When ZrCu2F10 [P-6m2, #187] is calculated with r²SCAN, the largest site-resolved magnetic moment is 1.23 Bohr magnetons and the magnetisation μ0M is 0.27 T.
When Na4SnS4 [P-421c] is calculated with GGA-PBE, the E_f is -0.98 eV atom⁻¹.
When SnBaS2 [P2_1/c, #14] (start: r²SCAN) is calculated with GW (G₀W₀@r2SCAN), the computed band-gap energy is 2.79 eV. When SnBaS2 (P21/c) is measured, the band gap is 2.4 eV (monoclinic).
We ran r²SCAN on TiCrBe2 [P4/mmm] and found that its crystallographic density Dx is 4.19 g/cc, its energy relative to competing phases is 204 meV atom⁻¹, its atomization energy per atom is 3.94 eV atom⁻¹ and its total density of states (TDOS) at EF is 0.46 per eV per atom.
When Cs3VAs2 [C2/c] is calculated with r2SCAN+rVV10, the magnetic moment is 0.33 Bohr magnetons per atom.
We ran r2SCAN+rVV10 on Co5S4Br2 [Pm, #6] and found that its E_f is -0.44 eV atom⁻¹.
We ran HSE on rock-salt AgBr [Fm-3m] and found that its computed smallest valence-to-conduction band separation at the same k-point is 3.86 eV. When AgBr (phase not stated) is measured, the smallest direct gap is 4.44 eV (4.2 K, exciton peak plus binding energy, optical absorption).
When ReSeS [F-43m] is calculated with r2SCAN+rVV10, the crystallographic density Dx is 8.80 g/cc, the energy relative to competing phases is -6 meV atom⁻¹ and the atomization energy per atom is 5.17 eV atom⁻¹.